Simulation summary

compound  space group  method  result
tetragonal HfZr$_{2}$Ge$_{2}$  #127  r²SCAN  N_5d(E$_{F}$) of Hf in states/(eV·Hf atom) 1.20; N_4d(E$_{F}$) of Zr in states/(eV·Zr atom) 0.92; N_4s(E$_{F}$) of Ge in states/(eV·Ge atom) 0.007; N_4p(E$_{F}$) of Ge in states/(eV·Ge atom) 0.13
tetragonal Pd$_{4}$Pt$_{4}$In  #139  r²SCAN  reflectance (λ = 450 nm) 64 %; reflectance (λ = 550 nm) 68 %; reflectance (λ = 633 nm) 71 %; reflectance (λ = 650 nm) 72 %
BiNiF5  C2/c  r2SCAN+U shifted to the HSE06 gap  energy at which direct absorption first reaches 1 per micrometre 5.52 eV; calculated energy difference ΔE (absorption onset minus band gap) 0.04 eV; energy at which direct absorption first reaches 10 per micrometre 5.93 eV; α$_{direct}$ at λ = 589 nm 0.00 per μm; maximum theoretical PV efficiency for a 0.5-micrometer-thick absorber (direct absorption only) 0.0 %
tetragonal La$_{3}$ScIn$_{12}$  #123  r²SCAN  Re(ε) at 633 nm -18; Im(ε) at 633 nm 23
monoclinic Na$_{3}$Ce$_{2}$AcTe$_{6}$  #12  r2SCAN+rVV10  Ce 5d orbital occupancy per atom 1.8; Ce 4f orbital occupancy per atom 1.2; occupied Ce 4f band centre relative to the VBM -0.15 eV; Ac 6d orbital occupancy per atom 1.9; Ac 5f orbital occupancy per atom 0.4; occupied Ac 5f band centre relative to the VBM -2.78 eV
monoclinic Tl$_{4}$CeS$_{4}$  #12  r2SCAN+rVV10  density-of-states mass m$_{d}$* for holes 2.5 m_0; valence band effective density of states N$_{v}$ at 300 K 1e+20 cm⁻³; energy offset between the first and second valence bands 0.00 eV
orthorhombic La$_{3}$AgZn$_{3}$  #44  r²SCAN  La 5d orbital occupancy per atom 2.6; barycentre of the filled part of the La 5d band referenced to the Fermi energy -1.52 eV; La 4f orbital occupancy per atom 0.1; barycentre of the filled part of the La 4f band referenced to the Fermi energy -1.08 eV; Ag 4d orbital occupancy per atom 9.7; barycentre of the filled part of the Ag 4d band referenced to the Fermi energy -5.28 eV
orthorhombic Ba$_{2}$GeS$_{4}$  #62  r2SCAN+rVV10  conduction-band effective mass along b 0.32 m_0; electron effective mass along the c axis 0.70 m_0; electron effective mass m$_{e}$* along the a direction 4.2 m_0
ordered AgTe0.5Se0.5S  No. 36  r2SCAN+rVV10 shifted to the HSE06 gap  zero-frequency electronic refractive index 2.80; electronic contribution to the dielectric constant 7.84; n at 589 nm 3.33; optical anisotropy Δn in the long-wavelength limit 0.313; birefringence Δn at 589 nm 0.567; energy at which direct absorption first reaches 1 per micrometre 2.33 eV
rhombohedral Mg$_{3}$Pd$_{2}$Al$_{7}$  #166  r²SCAN  ρλ along the worst axis 25.1 ×10⁻¹⁶ Ω m²
orthorhombic Ca$_{2}$Ir$_{2}$Pt  #71  r²SCAN  plasma frequency 5.81 eV; square root of the mean-square Fermi velocity 8.45 ×10⁵ m/s; figure of merit ρ$_{0λ}$ 12.8 ×10⁻¹⁶ Ω m²; lowest Drude plasma frequency 1.53 eV; plasma frequency along the direction where it is highest 7.92 eV; electrical resistivity times electron mean free path (ρ·λ) for transport along the best axis 7.01 ×10⁻¹⁶ Ω m²
tetragonal Sc$_{4}$Mg$_{5}$Zr  #123  r²SCAN  average volume per atom 23.0 A^3/atom
orthorhombic Sc$_{11}$Mg$_{9}$Ni$_{4}$  #65  r²SCAN  mean Bader basin volume V$_{Bader}$ of Sc 15.7 Å^3; mean Bader basin volume V$_{Bader}$ of Mg 18.8 Å^3; mean Bader basin volume V$_{Bader}$ of Ni 33.8 Å^3
Sr6Bi2NSe  P21/c  r2SCAN+rVV10  Se 4p orbital occupancy per atom 5.4; barycentre of the filled part of the Se 4p band referenced to the Fermi energy -4.67 eV
K2Ac2NpS6  C2/m  r2SCAN+rVV10  calculated lowest direct bandgap 1.44 eV; calculated band gap including spin-orbit coupling 1.29 eV
PrPt4In  F-43m  r²SCAN  compression modulus 168 GPa